Calculated properties

Task: estimate the PBEsol result for low cristobalite (SiO2) (+3.6% (001) biaxial strain).
Answer: strain component in the direction normal to (001) 1.413 %

Task: estimate the PBEsol result for W3MoO12 [P4/mmm] (+0.5% biaxial strain in the (001) plane).
Answer: strain component in the direction normal to (001) -0.071 %

Task: estimate the PBE result for FeCo6Pt7 [P4/mmm] (-1.5% (001) biaxial strain).
Answer: strain component in the direction normal to (001) 1.626 %

Q: What does PBE give for CuAlSiSe4 [I-4] (+3% biaxial strain in the (001) plane)?
A: The strain component in the direction normal to (001) is -2.876 %.

Task: estimate the PBE result for In2AlP2Sb [I-4m2] (+0.75% (001) biaxial strain).
Answer: strain component in the direction normal to (001) -0.807 %

Task: estimate the PBEsol result for Fe6CoPt [P4/mmm] (+0.5% (001) biaxial strain).
Answer: strain component in the direction normal to (001) -0.666 %

Q: What does PBEsol give for SrBaTi2O6 [P4/mmm] (-2% biaxial strain in the (001) plane)?
A: The strain component in the direction normal to (001) is 1.369 %.

Task: estimate the PBEsol result for ZrNi4As2 [P4_2/mnm] (+2% (001) biaxial strain).
Answer: strain component in the direction normal to (001) -2.032 %

Task: estimate the PBEsol result for RuPdZnPb [P4mm] (-1.6% (001) biaxial strain).
Answer: strain component in the direction normal to (001) 2.047 %

Task: estimate the PBE result for TiTaNbCo9 [P4mm] (-1% biaxial strain in the (001) plane).
Answer: strain component in the direction normal to (001) 0.978 %

Q: What does PBE+D3(BJ) give for CdHgBr2I2 [P-4m2] (+3% biaxial strain in the (001) plane)?
A: The strain component in the direction normal to (001) is -4.951 %.

Task: estimate the PBEsol result for AgO [P42/mmc] (-1.6% biaxial strain in the (001) plane).
Answer: strain component in the direction normal to (001) 1.727 %